Calculated properties

formula	symmetry	method	remark	energy of formation [eV/atom]
cubic perovskite CsMgCl3	Pm-3m	MS-PBEl	-	-1.94
hexagonal W2MoS4Se2	P-6m2, no. 187	optB86b-vdW	doubtful: it includes the strain energy of another functional's geometry	-0.85
cubic BeZn3Se4	P-43m, no. 215	r2SCAN	-	-0.85
tetragonal YTiNb2Ge2	P4mm, no. 99	HSE06	-	-0.61
cubic Cu3AuSn4Sb4	P-43m, no. 215	SevenNet-0 (machine-learned potential)	-	0.03
tetragonal WMo2Re	P4/mmm, no. 123	LDA	-	0.06
tetragonal LaY2Sn	P4/mmm, no. 123	PET-MAD-S 1.6 (machine-learned potential)	-	-0.42
trigonal CaGaGeH	P3m1, no. 156	RPA@r2SCAN	-	-0.46